Computed values

r2SCAN+SOC predicts that neutral interstitial H ($\mathrm{H_{i}}$) in HfTa$_3$C$_4$ [R$\bar{3}$m, No. 166] (32-atom supercell at +3% equibiaxial strain parallel to (111), pure elements as reservoirs) (remark: doubtful: it includes the strain energy of another functional's geometry) has a formation energy of 1.41 eV.
LDA gives a neutral O vacancy ($\mathrm{V_{O}}$) in K$_2$CaC$_2$O$_6$ [C2/m, No. 12] (relative to the pure elements, supercell of 33 atoms) (remark: doubtful: it includes the strain energy of another functional's geometry) a formation energy of 5.49 eV.
PBEsol gives neutral interstitial H ($\mathrm{H_{i}}$) in ThGeSe [I4/mmm, No. 139] (relative to the pure elements, supercell of 30 atoms) (remark: doubtful) a formation energy of 0.28 eV.
SevenNet-l3i5 (machine-learned potential) gives a neutral Si vacancy ($\mathrm{V_{Si}}$) (site 4 of 5) in ordered Ge$_{0.375}$Si$_{0.625}$ [Cm, No. 8] (Ge-rich case, periodic cell with 32 atoms) a formation energy of 1.74 eV.
PBEsol predicts that a neutral N vacancy (site 4 of 8) in SnSi5N8 [Pm] (28-atom cell, from the pure elements) has a formation energy of 3.00 eV.
SevenNet-l3i5+D3(BJ) (machine-learned potential) predicts that a neutral Sc vacancy in Sc3Al2GaN6 [R3] (24-atom cell, from the pure elements) has a formation energy of 9.78 eV.
r2SCAN gives a neutral O vacancy ($\mathrm{V_{O}}$) in CaO [I4/mmm, No. 139] (+3% biaxial (001) strain, 32-atom supercell, O-rich conditions) a formation energy of 7.04 eV.
SCAN predicts that a neutral Ge vacancy (next to 1 Ge and 3 Sn) in SnGe [P-3m1] (32-atom cell, Ge-rich) (remark: doubtful: it includes the strain energy of another functional's geometry) has a formation energy of 1.68 eV.